Crystal	Case	Theory	Remark	Result
scission of a ring bond in cyclo[CCH(O)CCHCHCH]*, yielding CCHCHCHCCHO*, on Mo(111)	-	rev-vdW-DF2	this method missed its lab check	activation barrier from the adsorbed reactant 0.88 eV
CH3NHCH2* dissociation to CH3NHCH* + H* at the (111) surface of nickel	-	optB88-vdW//rev-vdW-DF2	the same calculation in rev-vdW-DF2 missed its lab check	activation barrier from the adsorbed reactant 0.60 eV
dissociation of adsorbed Co(CO)3 into adsorbed Co(CO)2 and CO on the Si-terminated CoSi2(111) surface precovered with 16.1 silicon atoms per nm²	slab area 1.12 × 10⁻¹⁴ cm² per cell	rev-vdW-DF2	this method missed its lab check on clean surfaces' barriers	activation barrier from the adsorbed reactant 0.28 eV; reverse activation barrier from the separately adsorbed products 0.31 eV
RuCl2(CO)3(a) → RuCl2(CO)2(a) + CO(a) on the (110) face of CsCl-prototype RuSi terminated by both Ru and Si	-	RPBE//rev-vdW-DF2	-	activation barrier from the adsorbed reactant 0.35 eV; energy of the transition state relative to the gas-phase reactant -0.83 eV
CH3NH(a) → CH3(a) + NH(a), Al3Sc(111), Al/Sc termination	-	optB88-vdW//rev-vdW-DF2	the same calculation in rev-vdW-DF2 missed its lab check	activation barrier from the adsorbed reactant 1.28 eV
NH2NH* dissociation to NHNH* + H* on F/Ir(111) with 13.6 F atoms/nm²	slab area 1.03 × 10⁻¹⁴ cm² per cell	RPBE//rev-vdW-DF2	the barrier may be too high, as the path starts above the reactants' lowest state	activation barrier from the adsorbed reactant 1.34 eV; reverse activation barrier from the separately adsorbed products 0.80 eV; energy of the transition state less that on the clean surface, both relative to the gas -0.91 eV
SiH3CH2CHCH2(ads) → SiH2CH2CHCH2(ads) + H(ads) on Ni-terminated δ-Ni2Si(100) (axes b < a < c)	-	optB88-vdW//rev-vdW-DF2	the same calculation in rev-vdW-DF2 missed its lab check; it probably has a faster way to split	activation barrier from the adsorbed reactant 0.03 eV; energy of the transition state relative to the gas-phase reactant -2.58 eV
reaction Ti(N(CH3)2)4* → Ti(N(CH3)2)3* + N(CH3)2* on Al-terminated γ-TiAl(110)	-	rev-vdW-DF2	this method missed its lab check	activation barrier from the adsorbed reactant 0.07 eV; energy of the transition state relative to the gas-phase reactant -1.51 eV
SiHCl2* dissociation to SiCl2* + H* on Si-terminated IrSi(011) (cell axes ordered b < a < c)	-	RPBE//rev-vdW-DF2	a lower path, on which other bonds change too, may exist	activation barrier from the adsorbed reactant 0.43 eV
the reaction CH2C(O)CHCO* → CH2C(CH)O* + CO* on Rh(111)	-	RPBE//rev-vdW-DF2	-	activation barrier from the adsorbed reactant 0.60 eV
elementary step CH2CNCH2* + * → CH2CN* + CH2* on Si-terminated NiSi2(111)	-	rev-vdW-DF2	this method missed its lab check	activation barrier from the adsorbed reactant 0.99 eV
CHNH* dissociation to HCN* + H* at the (0001) surface of ruthenium	-	RPBE//rev-vdW-DF2	-	activation barrier from the adsorbed reactant 1.27 eV
dissociation step MoO(H2O)N(ad) → MoON(ad) + H2O(ad) on β-Mo2N(001) with mixed Mo/N termination	-	optB88-vdW//rev-vdW-DF2	the same calculation in rev-vdW-DF2 missed its lab check	activation barrier from the adsorbed reactant 0.56 eV
bond scission in SiHBr3* yielding SiBr3* + H* on hexagonal MoSi2(10-11) terminated by Si atoms	-	r2SCAN+rVV10//rev-vdW-DF2	the same calculation in rev-vdW-DF2 missed its lab check; DFT didn't follow the whole path	activation barrier from the adsorbed reactant 0.29 eV; energy of the transition state relative to the gas-phase reactant -0.24 eV
SiClI* → SiCl* + I* on the Si-terminated Mo3Si(110) surface	-	rev-vdW-DF2	this method missed its lab check	activation barrier from the adsorbed reactant 0.15 eV
SiHI* → SiI* + H* on the Si-terminated NbSi2(10-12) surface	-	optB88-vdW//rev-vdW-DF2	the same calculation in rev-vdW-DF2 missed its lab check	activation barrier from the adsorbed reactant 0.04 eV
the reaction Al(CH2CHCH2)(CH3)2* → Al(CH3)2* + CH2CHCH2* on Al/Co-terminated CoAl(110)	-	optB88-vdW//rev-vdW-DF2	the same calculation in rev-vdW-DF2 missed its lab check; a bond is so stretched that an adsorbate may be little more than its pieces; only an estimate, as no saddle converged	activation barrier from the adsorbed reactant 0.05 eV
scission of chemisorbed Ti(CH3) into adsorbed Ti and adsorbed CH3 on Al-terminated Al3Ti(110)	-	RPBE//rev-vdW-DF2	-	activation barrier from the adsorbed reactant 0.89 eV
Rh(CH2CHCH2)2(a) → Rh(CH2CHCH2)(CH2CHCH)(a) + H(a) on RhAl(110)-Al/Rh	-	optB88-vdW//rev-vdW-DF2	the same calculation in rev-vdW-DF2 missed its lab check	activation barrier from the adsorbed reactant 0.46 eV
SiFI(a) → SiF(a) + I(a) on NiSi(111)-Ni/Si	-	RPBE//rev-vdW-DF2	the surface itself rearranges; an adsorbate has partly split; the saddle has no imaginary mode on a rigid slab; the saddle is mainly another motion than the bond's breaking	activation barrier from the adsorbed reactant 0.12 eV
SiClF* dissociation to SiCl* + F* on Si-terminated PtSi(011) (cell axes ordered b < a < c)	-	rev-vdW-DF2	this method missed its lab check	activation barrier from the adsorbed reactant 0.63 eV
the reaction CH3CNCH2* → CH2CNCH2* + H* on Al-terminated θ-CuAl2(001)	-	RPBE//rev-vdW-DF2	-	activation barrier from the adsorbed reactant 1.32 eV
the reaction CH2N* → HCN* + H* on N-terminated ε-TaN(10-11)	-	rev-vdW-DF2	this method missed its lab check	activation barrier from the adsorbed reactant 0.63 eV
dissociation of adsorbed RhCl(CO) into adsorbed Rh(CO) and an adsorbed Cl atom on Si-terminated MnP-type RhSi(011) (axes b < a < c)	-	RPBE//rev-vdW-DF2	-	activation barrier from the adsorbed reactant 0.28 eV
the reaction CO* → C* + O* on Al/Ni-terminated NiAl(110) precovered with 8.5 CO per nm²	0.94 nm² cell	RPBE//rev-vdW-DF2	the barrier may be too high, as the path starts above the reactants' lowest state; the saddle has no imaginary mode on a rigid slab; the surface itself rearranges; the saddle is mainly another motion than the bond's breaking; the reactant is unbound in this method, so this means little	activation barrier from the adsorbed reactant 2.08 eV
adsorbed acetylacetonate decomposing to CH3C(O)CHC(CH2)O* + H* on an Co/Si-terminated CoSi(100) slab	acac: acetylacetonate	optB88-vdW//rev-vdW-DF2	the same calculation in rev-vdW-DF2 missed its lab check	activation barrier from the adsorbed reactant 0.71 eV
CHOH* → CH* + OH* on the Si-terminated ZrSi2(021) surface (c < a < b)	-	RPBE//rev-vdW-DF2	-	activation barrier from the adsorbed reactant 0.88 eV
CH2CCHC(a) → CHCCHC(a) + H(a) on IrAl(110)-Al/Ir	-	RPBE//rev-vdW-DF2	-	activation barrier from the adsorbed reactant 0.68 eV
reaction Ta(CH3C(CH2)(CH3)N)(N(CH3)2)3* → Ta(N(CH3)2)3* + CH3C(CH2)(CH3)N* on Al-terminated Al3Ta(110)	-	rev-vdW-DF2	this method missed its lab check	activation barrier from the adsorbed reactant 2.18 eV
SiClF* → SiCl* + F* on the Si-terminated Mo5Si3(110) surface	-	r2SCAN+rVV10//rev-vdW-DF2	the same calculation in rev-vdW-DF2 missed its lab check	activation barrier from the adsorbed reactant 0.94 eV
CH3NH2* dissociation to CH3NH* + H* at the (111) surface of copper	-	optB88-vdW//rev-vdW-DF2	the same calculation in rev-vdW-DF2 missed its lab check	activation barrier from the adsorbed reactant 1.65 eV; energy of the transition state relative to the gas-phase reactant 0.79 eV